A (001)-oriented surface of orthorhombic Fe$_{3}$Ni$_{2}$ (Immm, orthorhombic) (film thickness 19.7 Å) was studied in LDA, where its density of states within about 0.2 eV of the Fermi level equals 1.154 states/eV per atom, its spin polarisation near the Fermi level equals -19.63 % and its largest spin moment on one atom equals 2.442 μB.
Within r²SCAN+D3(BJ), a (110) film of TlAs (about 9 Å thick, with Bi for the outermost As) is found to have a density of states within about 0.2 eV of the Fermi level of 0.155 states/eV per atom.
A (10-10)-oriented surface of rhombohedral NiFe (R-3m, rhombohedral) (film thickness 4.4 Å) was studied in PBE, where its density of states within about 0.2 eV of the Fermi level equals 1.171 states/eV per atom, its spin polarisation near the Fermi level equals -69.57 % and its largest spin moment on one atom equals 2.879 μB.
Within optB88-vdW, a (001) film of Hf3C2N (about 14 Å thick, with Si for the outermost C) is found to have a density of states within about 0.2 eV of the Fermi level of 0.545 states/eV per atom.
An isolated sheet of rhombohedral TaAsCl (R3m, rhombohedral) (2L) was studied in PBE+D3(BJ), where its density of states within about 0.2 eV of the Fermi level equals 0.495 states/eV per atom.
A (0001)-oriented surface of 4H-gold (film thickness 7.2 Å) was studied in RPBE, where its density of states within about 0.2 eV of the Fermi level equals 0.315 states/eV per atom.
Within PBEsol, a (11-20)-oriented surface of rhombohedral NiPt (R-3m, rhombohedral) (film thickness 5.4 Å) is found to have a density of states within about 0.2 eV of the Fermi level of 1.829 states/eV per atom, a spin polarisation near the Fermi level of -68.21 % and a largest spin moment on one atom of 0.904 μB.
Within PBEsol, a (110)-oriented surface of gupeiite (triiron silicide) (film thickness 3.9 Å) is found to have a density of states within about 0.2 eV of the Fermi level of 1.115 states/eV per atom, a spin polarisation near the Fermi level of -41.65 % and a largest spin moment on one atom of 2.577 μB.
A (010)-oriented surface of orthorhombic Li$_{2}$Ga (Cmcm, orthorhombic) (film thickness 4.7 Å) was studied in LDA, where its density of states within about 0.2 eV of the Fermi level equals 0.518 states/eV per atom.
An isolated sheet of tetragonal iron monosulfide (P4/nmm, tetragonal) (3L) was studied in LDA (remark: doubtful), where its density of states within about 0.2 eV of the Fermi level equals 0.529 states/eV per atom.
Within LDA, HfZrN2 (I41/amd) is found to have a density of states within about 0.2 eV of the Fermi level of 0.300 states/eV per atom.
A (010)-oriented surface of orthorhombic WNbO$_{4}$ (Cmmm, orthorhombic) (film thickness 7.0 Å) was studied in PBE, where its density of states within about 0.2 eV of the Fermi level equals 0.464 states/eV per atom.
The (100) surface of Co2NiSi6 (Immm) (3.8 Å film) was studied in PBE, where its density of states within about 0.2 eV of the Fermi level equals 0.526 states/eV per atom.
Within PBEsol, a (110)-oriented surface of B2 TaMo (film thickness 13.6 Å) is found to have a density of states within about 0.2 eV of the Fermi level of 0.787 states/eV per atom.
A (010)-oriented surface of orthorhombic NbTiO$_{4}$ (Cmmm, orthorhombic) (film thickness 10.2 Å) was studied in r2SCAN, where its density of states within about 0.2 eV of the Fermi level equals 0.572 states/eV per atom.
A (110)-oriented surface of cubic columbium carbide (F-43m, cubic) (film thickness 5.1 Å) was studied in PBE, where its density of states within about 0.2 eV of the Fermi level equals 0.560 states/eV per atom.